First-principles data

Se9 W2 Y2 (P-1) by r2SCAN (remark: doubtful: it includes the strain energy of another functional's geometry) -> formation energy -0.84 eV atom⁻¹
Ga1 In1 Sb2 (I-42d) by PBEsol -> formation energy -0.09 eV atom⁻¹